Simulation summary

According to PET-MAD-S 1.6 (machine-learned potential), molybdenum phosphide (MoP) (P-6m2) ((0001) plane strained biaxially by -2.4%, remaining dimensions unchanged) has an E_strain of 22.57 meV atom⁻¹ and an average in-plane stress (σxx + σyy)/2 (tensile > 0) of -10.87 GPa.
According to r2SCAN+D3(BJ), tetragonal BiOI (P4/nmm) ((001) plane strained biaxially by +1.6%, remaining dimensions unchanged) has an E_strain of 5.390 meV atom⁻¹ and an average in-plane stress (σxx + σyy)/2 (tensile > 0) of 2.269 GPa.
According to PW91, half-Heusler HfNiSi ((001) plane strained biaxially by -2.25%, remaining dimensions unchanged) has an E_strain of 20.35 meV atom⁻¹ and an average in-plane stress (σxx + σyy)/2 (tensile > 0) of -9.577 GPa.
According to MACE-MPA-0 (machine-learned potential), Ge2ZrSnO6 (R3m) (-1% (10-10) biaxial strain) has an E_strain of 1.310 meV atom⁻¹ and an average in-plane stress (σxx + σyy)/2 (tensile > 0) of -1.456 GPa.